Calculated properties

Hf$_{2}$InN(11-20) surface [R3m], 9.6 Å film; HSE06; calculated band gap 0.00 eV
Eu3Bi2S4F4 [I4/mmm], sheet, 1 layer; r2SCAN+D3(BJ); work function 3.13 eV